Formula, Symmetry, Functional, Result
monoclinic ScNiZn11, C2/m, r²SCAN, mean Bader charge on scandium atoms 1.55 e; mean Bader charge on nickel atoms -0.46 e; mean Bader charge on zinc atoms -0.10 e
monoclinic RhV2Te6, C2/m, r2SCAN+rVV10, mean Bader charge on rhodium atoms -0.19 e; mean Bader charge on vanadium atoms 1.12 e; mean Bader charge on tellurium atoms -0.34 e
triclinic Ba2Cu3F12, P-1, r²SCAN, mean Bader charge on barium atoms 1.77 e; mean Bader charge on copper atoms 1.66 e; mean Bader charge on fluorine atoms -0.71 e
triclinic C18H12BrNO3, P1, r2SCAN+rVV10, mean Bader charge on carbon atoms 0.04 e; mean Bader charge on hydrogen atoms 0.07 e; mean Bader charge on oxygen atoms -0.70 e; mean Bader charge on nitrogen atoms 0.49 e; mean Bader charge on bromine atoms -0.05 e
monoclinic Mg2ZnIn3, Cm, r²SCAN, mean Bader charge on magnesium atoms 1.44 e; mean Bader charge on zinc atoms -0.69 e; mean Bader charge on indium atoms -0.73 e
Rb3V2Br9, P63/mmc, r2SCAN+U+rVV10, mean Bader charge on rubidium atoms 0.87 e; mean Bader charge on vanadium atoms 1.62 e; mean Bader charge on bromine atoms -0.65 e
orthorhombic Fe3Pd4Au, Pmma, r²SCAN, mean Bader charge on iron atoms 0.67 e; mean Bader charge on palladium atoms -0.40 e; mean Bader charge on gold atoms -0.44 e
orthorhombic SnS, Amm2, r2SCAN+rVV10, mean Bader charge on tin atoms 0.98 e; mean Bader charge on sulfur atoms -0.98 e
Ni2CoSe2, Ibam, r²SCAN, mean Bader charge on nickel atoms 0.33 e; mean Bader charge on cobalt atoms 0.25 e; mean Bader charge on selenium atoms -0.45 e
orthorhombic Zr2IrAu, Amm2, r²SCAN, mean Bader charge on zirconium atoms 1.74 e; mean Bader charge on iridium atoms -1.84 e; mean Bader charge on gold atoms -1.64 e
tetragonal HfCuSi, I4/mmm, r²SCAN, mean Bader charge on hafnium atoms 1.46 e; mean Bader charge on copper atoms -0.31 e; mean Bader charge on silicon atoms -1.15 e
CaIrTeO6, P-31c, r²SCAN, mean Bader charge on calcium atoms 1.68 e; mean Bader charge on iridium atoms 1.83 e; mean Bader charge on tellurium atoms 3.30 e; mean Bader charge on oxygen atoms -1.13 e